Relaxed structures from a DFT study of interstitial H in amorphous In-Ga-Sn-Zn oxide (In:Ga:Sn:Zn = 2:1:1:2)

They can include metastable forms and reference structures, such as a clean host or a free molecule. Learned potentials proposed many of the starting structures, and made any amorphous part.

A periodic cell (Ga10HIn20O85Sn10Zn20, charge -1), relaxed in HSE06:
146
Lattice="12.1908 0 0 0 12.1908 0 0 0 12.1908" pbc="T T T"
Ga 8.117 3.841 0.006
O 6.909 10.069 0.034
O 11.894 0.519 0.39
Sn 3.758 1.442 0.436
O 8.501 7.499 0.362
Zn 3.142 6.949 0.507
O 5.53 0.499 0.606
O 2.119 2.536 0.606
O 8.327 2.133 0.712
O 5.179 7.248 0.935
O 9.804 11.148 1.094
In 0.154 2.495 1.225
O 3.496 5.132 1.218
Zn 5.476 5.256 1.233
O 11.188 6.166 1.246
In 12.06 8.222 1.436
In 8.563 9.493 1.41
Zn 5.779 10.968 1.463
O 2.068 8.204 1.571
Sn 2.457 10.241 1.714
O 2.932 0.057 1.788
O 8.286 4.479 1.832
O 0.43 10.254 1.895
In 8.868 6.525 2.12
O 4.431 9.788 2.282
In 11.309 11.862 2.33
O 10.179 8.565 2.459
O 10.805 3.467 2.565
O 7.344 10.677 2.638
Sn 8.717 2.641 2.668
O 1.272 4.323 2.74
O 3.792 2.601 2.863
In 5.317 7.788 2.876
O 0.414 1.36 3.021
Sn 11.757 5.272 3.049
O 7.435 7.742 3.127
O 9.819 1.07 3.25
Zn 2.278 1.247 3.227
Sn 3.247 4.698 3.155
O 5.352 5.047 3.17
O 6.935 1.658 3.271
O 0.24 7.165 3.468
O 3.459 6.807 3.623
Zn 1.962 7.98 3.632
O 10.02 6.144 3.812
Ga 7.237 12.045 3.752
O 2.296 9.987 3.885
O 5.376 11.938 4.126
Sn 4.947 1.668 4.204
Zn 4.331 10.233 4.334
In 11.282 2.252 4.394
Zn 6.65 4.468 4.442
O 11.558 11.346 4.399
In 10.697 8.152 4.5
O 8.546 3.413 4.604
O 5.284 8.319 4.908
O 3.101 1.094 5.028
O 11.627 4.372 5.019
Ga 0.887 10.474 5.001
Zn 7.231 7.828 5.125
O 2.837 4.805 5.156
O 5.634 3.041 5.38
O 7.638 5.834 5.396
O 8.046 12.154 5.364
In 9.65 5.117 5.596
O 0.143 8.912 5.561
O 9.406 9.452 5.601
In 4.009 6.71 5.692
In 9.942 11.497 5.657
O 10.13 1.587 6.066
In 7.926 1.938 6.121
O 0.462 2.112 6.074
O 4.034 10.522 6.226
In 1.219 4.149 6.279
O 10.588 7.03 6.514
O 2.517 8.008 6.453
O 1.297 11.344 6.568
Sn 2.086 1.052 6.796
O 5.058 5.439 6.844
O 6.038 0.9 6.932
Zn 4.508 3.601 6.931
O 7.383 7.836 7.14
In 0.555 7.604 7.154
Ga 4.923 11.758 7.227
O 2.681 2.957 7.308
In 7.052 5.635 7.391
Ga 11.305 1.539 7.526
In 9.331 8.563 7.509
O 7.247 3.318 7.573
O 9.301 4.906 7.655
O 0.55 5.556 7.663
Sn 3.409 9.339 7.697
O 10.57 11.801 7.751
O 3.513 0.468 8.087
O 4.616 7.834 8.196
O 8.331 1.257 8.313
O 0.713 0.989 8.415
Zn 10.778 5.824 8.383
O 11.621 8.952 8.441
Zn 6.357 8.875 8.462
In 0.302 11.025 8.482
Ga 6.425 1.729 8.586
O 8.323 10.163 8.631
O 4.997 10.43 8.611
O 10.817 2.744 8.828
O 4.945 2.929 8.881
Ga 8.994 11.858 8.852
In 8.839 3.401 9.078
O 2.143 10.031 9.077
Zn 3.06 2.358 9.34
O 2.003 7.393 9.267
O 9.456 7.418 9.331
O 6.917 5.366 9.396
Ga 3.817 7.003 9.617
Zn 1.309 5.603 9.762
O 6.076 0.431 9.896
Zn 4.273 11.857 9.896
O 1.779 3.682 10.004
Zn 0.066 2.837 10.087
O 11.608 6.208 10.138
O 6.778 8.222 10.25
O 4.1 5.382 10.285
Sn 11.082 8.218 10.254
Sn 5.624 4.122 10.378
O 7.324 2.804 10.504
O 11.997 11.237 10.452
Zn 8.063 9.726 10.607
In 7.988 6.569 10.741
Ga 2.051 9.009 10.723
O 9.018 12.101 10.709
O 2.989 0.756 10.847
O 9.209 4.747 10.985
O 3.732 8.188 11.08
O 9.941 9.539 11.183
O 0.406 8.455 11.505
Zn 1.268 12.03 11.507
In 7.245 0.849 11.569
H 1.855 5.895 11.637
Ga 10.56 11.424 11.62
O 4.533 3.068 11.723
O 11.61 3.402 11.775
Zn 2.668 4.203 11.816
Zn 11.024 5.189 11.764
Zn 5.648 8.555 11.799
O 2.427 10.448 11.894
O 6.63 4.973 11.961

A periodic cell (Ga10HIn20O85Sn10Zn20, charge -1), relaxed in r2SCAN:
146
Lattice="12.1908 0 0 0 12.1908 0 0 0 12.1908" pbc="T T T"
O 7.061 10.356 0.033
O 11.88 0.472 0.355
O 10.897 6.562 0.447
O 8.119 7.607 0.466
Zn 3.252 7.201 0.625
O 5.457 0.459 0.698
Sn 3.761 1.562 0.672
O 8.259 2.021 0.657
O 2.015 2.623 0.753
H 11.456 5.958 1.005
O 5.196 7.311 0.991
In 12.15 2.424 1.115
Zn 5.298 5.218 1.109
O 9.773 11.208 1.071
O 3.204 5.309 1.235
In 12.055 8.338 1.408
In 8.591 9.545 1.483
O 2.066 8.322 1.643
Zn 5.725 11.012 1.653
O 8.22 4.405 1.769
O 0.42 10.335 1.886
Sn 2.468 10.354 1.858
O 2.891 0.16 1.966
In 8.681 6.478 2.116
O 10.199 8.597 2.45
O 4.429 9.781 2.392
In 11.235 11.835 2.392
O 10.615 3.186 2.491
Sn 8.63 2.537 2.628
O 7.332 10.634 2.735
O 3.882 2.602 2.76
O 0.291 1.328 2.988
Sn 11.849 5.091 3.016
In 5.326 7.776 2.989
O 5.369 5.098 3.058
O 6.864 1.602 3.232
Sn 3.332 4.767 3.248
O 7.428 7.78 3.219
Zn 2.14 1.509 3.276
O 9.577 0.836 3.353
O 0.224 7.179 3.383
O 1.468 4.021 3.575
O 9.99 6.114 3.683
O 3.455 6.853 3.717
Zn 1.925 8.009 3.71
Ga 7.296 12.044 3.817
O 2.286 10.036 3.976
O 5.38 11.897 4.141
Sn 4.916 1.618 4.187
In 11.13 2.135 4.388
Zn 6.626 4.439 4.378
In 10.7 8.079 4.484
Zn 4.35 10.222 4.472
O 11.529 11.352 4.483
O 8.431 3.378 4.568
O 11.451 4.25 4.942
O 3.047 1.202 5.024
O 5.316 8.381 5.021
Ga 0.855 10.477 5.084
Zn 7.311 7.944 5.211
O 3.231 4.794 5.311
O 5.638 3.017 5.365
O 7.526 5.854 5.363
In 9.536 5.098 5.48
O 7.904 12.103 5.527
O 0.134 8.882 5.588
O 9.338 9.368 5.587
In 9.837 11.448 5.671
In 1.308 4.035 5.853
In 4.09 6.77 5.859
O 0.407 1.994 6.036
O 10.008 1.58 6.084
In 7.798 1.955 6.188
O 4.067 10.652 6.339
O 2.576 8.152 6.391
O 10.587 6.97 6.466
O 1.306 11.331 6.664
Sn 2.068 1.055 6.84
Zn 4.426 3.661 6.858
O 5.985 1.003 7.123
O 5.027 5.472 7.107
In 0.659 7.562 7.165
O 7.405 7.841 7.217
O 2.612 2.97 7.293
O 0.602 5.404 7.292
In 7.061 5.642 7.419
Ga 4.921 11.835 7.443
Ga 11.265 1.577 7.472
O 9.223 4.941 7.593
In 9.402 8.487 7.558
O 7.197 3.362 7.653
O 10.583 11.81 7.744
Sn 3.432 9.396 7.755
Zn 10.929 5.575 8.069
O 3.421 0.494 8.242
O 4.632 7.886 8.283
O 8.351 1.295 8.389
O 0.634 1.051 8.525
Zn 6.381 8.904 8.544
O 11.598 8.88 8.45
In 0.256 10.981 8.517
O 8.366 10.147 8.614
O 10.875 2.93 8.677
Ga 6.442 1.811 8.796
O 4.959 10.478 8.781
Ga 8.998 11.859 8.832
O 2.008 7.057 8.915
O 4.873 2.955 8.977
In 8.857 3.413 9.065
O 2.077 9.926 9.122
Zn 1.399 5.258 9.159
Zn 3.073 2.277 9.359
O 6.728 5.55 9.434
O 9.436 7.41 9.461
Ga 3.722 6.979 9.618
O 11.737 6.054 9.806
Zn 0.158 2.577 9.945
O 6.114 0.406 10.015
O 1.818 3.643 10.074
Zn 4.319 11.875 10.155
Sn 11.178 8.022 10.278
O 6.84 8.357 10.337
Sn 5.556 4.201 10.401
O 7.227 2.852 10.458
O 3.951 5.417 10.509
O 12.164 11.132 10.527
Zn 8.278 9.709 10.605
O 9.123 11.981 10.685
In 7.954 6.577 10.768
O 9.108 4.687 10.912
Ga 2.058 9.23 10.88
O 3.035 0.879 10.997
O 3.523 8.125 11.081
Zn 10.993 5.012 11.285
O 10.11 9.419 11.294
O 0.549 8.339 11.482
O 11.548 3.252 11.551
Ga 10.659 11.334 11.626
Zn 1.332 12.146 11.56
In 7.291 0.465 11.737
Zn 2.706 4.141 11.834
O 4.572 3.227 11.99
O 6.617 5.038 11.965
O 2.542 10.601 12.01
Ga 8.006 3.74 12.139
Zn 6.074 8.554 12.065

A periodic cell (Ga10HIn20O85Sn10Zn20, charge -1), relaxed in HSE06:
146
Lattice="12.1908 0 0 0 12.1908 0 0 0 12.1908" pbc="T T T"
O 7.085 10.346 0.051
O 11.883 0.486 0.359
O 10.945 6.598 0.422
O 8.133 7.593 0.483
Zn 3.244 7.192 0.633
O 5.454 0.452 0.688
Sn 3.764 1.557 0.672
O 8.24 2.024 0.663
O 2.017 2.603 0.752
H 11.459 5.985 0.995
O 5.191 7.303 1.007
In 12.151 2.43 1.122
Zn 5.286 5.208 1.116
O 9.808 11.198 1.069
O 3.192 5.3 1.24
In 12.041 8.354 1.405
In 8.612 9.564 1.489
O 2.056 8.33 1.636
Zn 5.732 11.016 1.663
O 8.215 4.398 1.782
O 2.892 0.143 1.948
O 0.426 10.341 1.878
Sn 2.465 10.347 1.851
In 8.627 6.469 2.153
O 4.421 9.787 2.388
In 11.248 11.841 2.393
O 10.593 3.151 2.483
O 10.192 8.616 2.462
Sn 8.626 2.522 2.632
O 7.345 10.641 2.735
O 3.876 2.574 2.759
O 0.286 1.335 2.994
Sn 11.83 5.102 3.002
In 5.283 7.801 2.989
O 5.34 5.054 3.064
O 6.863 1.595 3.232
Sn 3.317 4.769 3.247
O 7.37 7.746 3.237
Zn 2.143 1.475 3.268
O 0.197 7.189 3.348
O 9.576 0.826 3.352
O 1.464 4.052 3.585
O 9.961 6.138 3.695
O 3.437 6.85 3.706
Zn 1.9 8.006 3.692
Ga 7.299 12.045 3.824
O 2.283 10.039 3.967
O 5.382 11.898 4.144
Sn 4.909 1.608 4.178
In 11.123 2.148 4.378
Zn 6.605 4.409 4.388
In 10.704 8.085 4.488
Zn 4.324 10.238 4.487
O 11.536 11.329 4.471
O 8.428 3.357 4.572
O 11.431 4.258 4.919
O 3.048 1.181 5.022
O 5.279 8.366 5.02
Ga 0.857 10.464 5.086
Zn 7.244 7.874 5.221
O 3.214 4.814 5.307
O 5.615 2.988 5.364
O 7.513 5.816 5.377
In 9.524 5.094 5.472
O 7.926 12.112 5.52
O 0.187 8.834 5.556
O 9.411 9.406 5.612
In 9.859 11.47 5.666
In 1.293 4.052 5.84
In 4.067 6.765 5.846
O 0.404 2.019 6.026
O 10.024 1.57 6.075
In 7.811 1.94 6.198
O 2.604 8.154 6.433
O 4.073 10.639 6.365
O 10.549 6.986 6.462
O 1.289 11.348 6.65
Sn 2.055 1.071 6.824
Zn 4.412 3.679 6.84
O 6.007 0.981 7.139
O 5.035 5.487 7.08
In 0.69 7.576 7.178
O 7.408 7.832 7.213
O 2.603 2.981 7.264
O 0.582 5.432 7.261
In 7.06 5.622 7.428
Ga 11.269 1.574 7.471
In 9.39 8.507 7.545
Ga 4.906 11.847 7.453
O 7.207 3.349 7.646
O 9.228 4.921 7.583
O 10.589 11.814 7.747
Sn 3.458 9.392 7.782
Zn 10.891 5.667 8.058
O 3.409 0.516 8.218
O 4.64 7.896 8.335
O 8.358 1.293 8.392
O 11.623 8.885 8.442
O 0.644 1.056 8.497
In 0.27 10.997 8.512
Zn 6.391 8.882 8.568
O 8.374 10.151 8.618
O 10.853 2.884 8.703
Ga 6.451 1.812 8.793
O 4.954 10.495 8.795
Ga 9.008 11.862 8.835
O 2.02 7.032 8.905
O 4.889 2.958 8.987
In 8.858 3.411 9.061
Zn 1.373 5.247 9.129
O 2.08 9.915 9.115
Zn 3.081 2.28 9.342
O 6.752 5.534 9.44
O 9.454 7.416 9.447
Ga 3.713 6.965 9.634
O 11.732 6.077 9.793
Zn 0.149 2.596 9.95
O 6.129 0.422 10.029
O 1.82 3.642 10.055
Zn 4.341 11.884 10.174
Sn 11.187 8.042 10.261
Sn 5.57 4.195 10.408
O 6.874 8.34 10.355
O 7.242 2.865 10.453
O 3.974 5.404 10.509
O 12.161 11.175 10.509
Zn 8.289 9.72 10.608
O 9.118 11.98 10.691
In 7.982 6.569 10.761
O 9.113 4.69 10.923
Ga 2.058 9.231 10.879
O 3.048 0.876 11.006
O 3.489 8.101 11.088
Zn 10.999 5.035 11.284
O 10.123 9.428 11.27
O 0.533 8.377 11.469
O 11.586 3.289 11.572
Ga 10.667 11.346 11.619
Zn 1.34 12.142 11.577
In 7.292 0.474 11.742
Zn 2.711 4.12 11.83
O 4.575 3.214 11.989
O 6.615 5.029 11.972
O 2.54 10.592 12.013
Ga 8.008 3.747 12.148
Zn 6.148 8.513 12.106

A periodic cell (Ga10HIn20O85Sn10Zn20, charge -1), relaxed in r2SCAN:
146
Lattice="12.1908 0 0 0 12.1908 0 0 0 12.1908" pbc="T T T"
O 11.949 0.519 0.353
O 5.411 0.192 0.469
O 8.152 7.516 0.547
Sn 3.848 1.503 0.629
O 8.236 1.973 0.634
O 2.119 2.516 0.552
Zn 3.222 7.217 0.586
O 5.166 7.394 0.942
O 9.814 11.178 1.037
O 3.297 5.302 1.09
Zn 5.284 5.284 1.108
O 11.259 6.279 1.063
In 0.136 2.523 1.155
In 12.015 8.318 1.263
In 8.635 9.465 1.574
O 8.276 4.323 1.66
O 1.965 8.218 1.708
O 2.873 0.043 1.845
O 0.435 10.33 1.775
Sn 2.459 10.26 1.832
Zn 5.616 11.053 1.83
O 0.903 4.301 2.334
In 8.053 6.318 2.295
In 11.282 11.854 2.349
O 10.601 3.308 2.436
O 4.39 9.717 2.403
O 3.976 2.346 2.547
O 10.39 8.777 2.517
O 7.419 10.864 2.535
Sn 8.616 2.557 2.609
Sn 11.381 5.203 2.795
O 6.052 5.591 2.891
O 0.339 1.387 2.995
Sn 2.825 4.687 3.032
In 5.265 7.743 2.995
Zn 2.189 1.181 3.238
O 6.875 1.61 3.212
O 7.436 8.129 3.23
O 9.67 0.938 3.312
O 9.75 6.155 3.585
O 0.235 6.784 3.648
O 3.4 6.818 3.66
Zn 1.873 8.057 3.772
Ga 7.295 12.062 3.818
O 2.299 10.102 3.955
O 5.366 11.857 4.002
Sn 4.916 1.605 4.117
In 11.15 2.226 4.354
O 11.561 11.395 4.446
Zn 6.511 4.536 4.457
H 0.71 6.384 4.454
In 10.592 8.148 4.471
Zn 4.304 10.213 4.544
O 8.419 3.438 4.553
O 11.429 4.325 4.839
O 3.071 1.117 4.961
O 5.203 8.384 5.017
Ga 0.856 10.482 5.075
Zn 7.173 8.011 5.223
O 5.586 3.027 5.288
O 0.257 8.767 5.29
O 7.535 5.954 5.355
In 9.538 5.179 5.519
O 7.907 12.171 5.502
O 1.731 6.035 5.611
O 9.387 9.534 5.599
In 9.878 11.582 5.642
In 3.797 6.84 5.8
O 0.366 2.092 6.036
O 10.016 1.627 6.061
In 7.788 2.016 6.16
In 1.01 4.188 6.185
O 10.487 7.042 6.32
O 2.542 8.425 6.441
O 4.214 10.699 6.419
O 1.301 11.396 6.608
O 4.949 5.402 6.659
Sn 2.059 1.158 6.764
O 2.652 3.118 7.003
Zn 4.587 3.518 7.004
In 0.693 7.401 7.001
O 5.984 1.043 7.159
O 7.36 7.926 7.201
In 6.938 5.717 7.361
Ga 11.249 1.577 7.492
In 9.376 8.576 7.492
O 7.119 3.415 7.594
O 9.124 5.012 7.605
Ga 4.904 11.911 7.588
O 0.108 5.317 7.666
O 10.606 11.85 7.737
Sn 3.489 9.463 7.811
O 3.367 0.606 8.165
O 8.367 1.336 8.334
O 4.619 7.861 8.286
O 11.645 8.895 8.309
O 0.662 1.093 8.47
Zn 10.609 5.792 8.461
In 0.319 11.05 8.492
Zn 6.357 8.892 8.596
O 8.414 10.184 8.641
Ga 6.5 1.788 8.841
O 10.808 2.837 8.752
O 1.975 6.915 8.778
Ga 9.024 11.91 8.835
O 4.968 10.515 8.917
O 4.868 2.911 8.966
In 8.842 3.451 9.013
O 2.074 9.941 9.113
Zn 1.203 5.249 9.325
O 9.502 7.387 9.334
O 6.654 5.607 9.375
Zn 3.092 2.124 9.481
Ga 3.641 6.924 9.559
Zn 0.074 2.651 10.023
O 1.813 3.556 10.006
O 6.334 0.364 10.056
O 11.687 6.127 10.143
Sn 11.253 8.126 10.155
O 6.919 8.311 10.338
O 7.259 2.932 10.375
Sn 5.559 4.208 10.373
O 3.919 5.355 10.42
O 0.054 11.104 10.528
Zn 4.637 11.74 10.541
Zn 8.364 9.677 10.582
O 9.272 12.032 10.662
In 7.976 6.541 10.767
Ga 2.065 9.258 10.841
O 9.16 4.736 10.928
O 3.157 0.75 10.968
O 3.432 8.047 11.016
O 10.177 9.366 11.292
O 0.57 8.356 11.439
Ga 10.754 11.359 11.629
Zn 1.418 12.133 11.616
O 11.552 3.339 11.651
Zn 2.769 4.093 11.735
Zn 10.999 5.14 11.702
In 7.472 0.261 11.855
O 4.647 3.147 11.895
O 6.618 5.042 11.938
O 2.634 10.533 12.004
Ga 8.017 3.699 12.071
Zn 6.211 8.552 12.108
O 7.251 10.276 12.154

A periodic cell (Ga10HIn20O85Sn10Zn20, charge -1), relaxed in HSE06:
146
Lattice="12.1908 0 0 0 12.1908 0 0 0 12.1908" pbc="T T T"
O 11.939 0.527 0.363
O 5.406 0.193 0.466
Sn 3.843 1.49 0.62
O 8.216 1.972 0.635
O 2.123 2.511 0.572
Zn 3.215 7.216 0.597
O 8.152 7.512 0.553
O 5.161 7.407 0.953
O 3.304 5.297 1.085
Zn 5.292 5.309 1.107
O 11.272 6.29 1.079
O 9.849 11.142 1.056
In 0.14 2.534 1.166
In 12.004 8.333 1.259
In 8.644 9.471 1.603
O 8.26 4.313 1.667
O 1.95 8.222 1.705
O 2.855 0.033 1.826
O 0.437 10.33 1.784
Sn 2.453 10.255 1.834
Zn 5.636 11.033 1.805
O 0.896 4.317 2.344
In 8.06 6.317 2.296
In 11.299 11.868 2.349
O 10.599 3.331 2.437
O 4.382 9.726 2.403
O 3.997 2.308 2.533
O 10.388 8.75 2.533
Sn 8.62 2.555 2.606
O 7.416 10.847 2.565
Sn 11.38 5.213 2.8
O 6.066 5.598 2.888
O 0.339 1.402 2.999
Sn 2.823 4.684 3.017
In 5.267 7.742 2.994
Zn 2.198 1.194 3.217
O 6.885 1.612 3.23
O 7.429 8.113 3.233
O 9.695 0.967 3.291
O 9.744 6.144 3.583
O 0.225 6.785 3.675
O 3.406 6.81 3.652
Zn 1.874 8.039 3.751
Ga 7.276 12.061 3.829
O 2.285 10.078 3.952
O 5.366 11.871 4.033
Sn 4.913 1.608 4.119
In 11.149 2.242 4.348
Zn 6.527 4.513 4.438
O 11.562 11.378 4.434
H 0.7 6.385 4.472
In 10.602 8.151 4.491
Zn 4.295 10.211 4.542
O 8.422 3.423 4.556
O 11.416 4.329 4.843
O 3.066 1.129 4.953
O 5.192 8.37 5.006
Ga 0.853 10.47 5.077
Zn 7.148 7.974 5.226
O 5.54 3.047 5.269
O 0.254 8.762 5.332
O 7.522 5.928 5.37
In 9.526 5.181 5.514
O 7.947 12.176 5.485
O 1.734 6.034 5.613
O 9.423 9.544 5.62
In 9.903 11.578 5.649
In 3.792 6.829 5.779
O 0.36 2.113 6.03
O 10.036 1.614 6.056
In 7.826 1.998 6.164
In 0.991 4.203 6.185
O 10.434 7.039 6.312
O 4.2 10.685 6.422
O 2.573 8.409 6.463
O 1.287 11.41 6.595
Sn 2.045 1.172 6.744
O 4.934 5.432 6.696
O 2.625 3.129 6.983
Zn 4.553 3.543 6.987
In 0.732 7.411 7.017
O 6.011 1.021 7.143
O 7.358 7.914 7.202
In 6.937 5.698 7.364
Ga 11.256 1.575 7.492
In 9.359 8.576 7.488
O 7.139 3.391 7.579
O 9.128 4.99 7.601
Ga 4.891 11.921 7.559
O 0.108 5.349 7.656
O 10.612 11.847 7.744
Sn 3.501 9.463 7.824
O 3.37 0.637 8.126
O 8.38 1.327 8.338
O 4.625 7.89 8.336
O 11.663 8.882 8.316
O 0.67 1.089 8.441
Zn 10.6 5.827 8.429
In 0.331 11.059 8.489
Zn 6.37 8.883 8.61
O 8.42 10.181 8.647
Ga 6.506 1.794 8.812
O 10.803 2.819 8.761
O 1.99 6.91 8.78
Ga 9.035 11.904 8.841
O 4.879 2.92 8.947
O 4.961 10.543 8.901
In 8.845 3.446 9.009
O 2.078 9.939 9.11
Zn 1.187 5.262 9.326
O 9.505 7.393 9.325
O 6.676 5.585 9.373
Zn 3.097 2.132 9.474
Ga 3.645 6.918 9.569
Zn 0.061 2.677 10.037
O 1.806 3.563 10.003
O 6.328 0.393 10.052
O 11.675 6.143 10.142
Sn 11.248 8.131 10.145
O 7.27 2.94 10.364
Sn 5.567 4.196 10.366
O 3.943 5.347 10.409
O 6.942 8.304 10.351
O 0.037 11.133 10.514
Zn 4.631 11.764 10.51
Zn 8.37 9.688 10.599
O 9.254 12.013 10.675
In 7.982 6.532 10.758
Ga 2.055 9.248 10.84
O 9.155 4.742 10.943
O 3.146 0.747 10.966
O 3.401 8.028 11.024
O 10.183 9.364 11.278
O 0.546 8.376 11.436
Ga 10.749 11.359 11.634
Zn 1.41 12.116 11.633
O 11.567 3.359 11.675
Zn 2.783 4.076 11.733
Zn 10.999 5.158 11.708
In 7.449 0.28 11.835
O 4.635 3.113 11.855
O 6.608 5.027 11.931
O 2.61 10.515 12.012
Ga 8.011 3.7 12.073
Zn 6.255 8.533 12.128
O 7.256 10.287 12.181

A periodic cell (Ga10In20O85Sn10Zn20), relaxed in r2SCAN:
145
Lattice="12.1908 0 0 0 12.1908 0 0 0 12.1908" pbc="T T T"
O 5.376 0.238 0.425
O 11.994 0.393 0.369
Zn 3.241 7.315 0.508
O 8.177 7.521 0.47
Sn 3.82 1.575 0.649
O 8.235 1.967 0.608
O 3.34 5.354 0.745
O 2.176 2.922 0.925
O 5.173 7.461 0.904
Zn 5.367 5.428 0.974
O 11.576 6.006 1.024
O 9.798 11.18 1.008
In 0.116 2.331 1.109
In 12.114 8.126 1.46
In 8.583 9.499 1.544
O 8.481 4.326 1.581
O 2.949 0.128 1.824
O 0.463 10.197 1.836
Zn 5.512 11.114 1.836
O 2.144 8.113 1.891
Sn 2.467 10.196 1.918
In 8.162 6.347 2.218
O 10.844 3.319 2.384
Sn 2.945 4.306 2.404
O 10.313 8.755 2.434
O 7.355 10.938 2.449
In 11.273 11.73 2.354
O 4.222 2.699 2.508
O 4.379 9.713 2.511
Sn 8.645 2.577 2.568
O 6.226 5.566 2.719
Sn 11.499 5.201 2.896
O 0.386 1.255 2.961
In 5.263 7.586 2.979
O 9.706 0.992 3.223
O 6.87 1.682 3.217
O 7.394 8.141 3.175
O 1.227 4.321 3.354
O 3.645 5.973 3.38
O 0.089 7.018 3.403
Zn 2.07 0.558 3.498
O 9.771 6.135 3.533
Zn 1.966 6.914 3.668
Ga 7.247 12.106 3.765
O 5.306 11.957 3.928
O 2.288 10.718 3.96
Sn 4.915 1.709 4.139
In 11.219 2.182 4.299
Zn 6.561 4.552 4.337
In 10.603 8.163 4.412
O 8.423 3.462 4.49
Zn 4.265 10.252 4.535
O 11.546 11.399 4.458
O 11.34 4.325 4.852
O 5.072 8.265 4.928
O 3.085 1.279 4.953
Ga 0.867 10.474 5.127
O 5.464 3.23 5.224
Zn 7.205 8.05 5.157
O 7.49 5.977 5.298
O 7.907 12.185 5.429
In 9.5 5.215 5.471
O 0.076 8.902 5.466
O 9.278 9.504 5.523
O 1.969 6.246 5.556
In 9.852 11.526 5.629
In 1.093 4.326 5.847
O 10.037 1.6 5.984
O 0.377 2.137 5.988
In 7.878 2.022 6.117
In 3.869 7.002 6.151
O 10.425 7.06 6.27
O 2.517 8.673 6.414
O 4.384 10.723 6.401
O 1.359 11.459 6.633
Sn 2.053 1.27 6.769
O 2.619 3.251 6.891
O 4.943 5.483 6.929
In 0.728 7.497 6.914
Zn 4.554 3.601 6.989
O 6.004 1.124 7.057
O 7.336 7.952 7.136
In 6.993 5.735 7.325
Ga 11.251 1.623 7.414
O 0.193 5.398 7.433
In 9.375 8.57 7.444
O 7.191 3.422 7.529
O 9.156 5.053 7.559
Ga 4.963 11.993 7.572
O 10.613 11.854 7.697
Sn 3.449 9.66 7.826
O 3.393 0.676 8.13
O 4.595 8.009 8.184
O 8.404 1.334 8.278
Zn 10.705 5.824 8.306
O 11.674 8.894 8.331
O 0.646 1.132 8.454
Zn 6.377 8.963 8.532
In 0.292 11.048 8.459
O 2.084 6.888 8.602
O 8.383 10.197 8.571
O 10.842 2.904 8.664
Ga 6.563 1.826 8.763
Ga 9.041 11.91 8.8
O 4.92 2.927 8.901
O 4.933 10.632 8.945
In 8.887 3.507 8.968
Zn 1.268 5.214 9.074
O 2.056 10.009 9.175
O 6.82 5.565 9.345
O 9.547 7.38 9.296
Zn 3.193 2.129 9.491
Ga 3.695 6.972 9.462
Zn 0.135 2.562 9.897
O 1.86 3.557 9.883
O 6.322 0.433 10.013
O 11.768 6.091 10.027
Sn 11.289 8.092 10.159
O 7.323 2.929 10.326
Sn 5.648 4.213 10.294
O 4.045 5.395 10.259
O 6.912 8.291 10.262
Zn 8.357 9.665 10.51
O 0.042 11.069 10.503
Zn 4.639 11.838 10.585
O 9.279 12.032 10.626
In 8.072 6.553 10.711
O 9.262 4.717 10.901
O 3.426 8.065 10.929
Ga 2.022 9.249 10.868
O 3.045 0.821 11.046
O 10.158 9.371 11.201
Zn 2.807 4.177 11.45
O 0.566 8.309 11.525
O 11.724 3.217 11.574
Zn 11.138 5.032 11.593
Ga 10.724 11.269 11.588
Zn 1.412 12.004 11.598
O 4.556 3.11 11.726
In 7.476 0.266 11.812
O 6.68 4.992 11.887
Ga 8.106 3.69 12.022
Zn 6.238 8.572 12.035
O 7.253 10.289 12.076
O 2.634 10.472 12.084
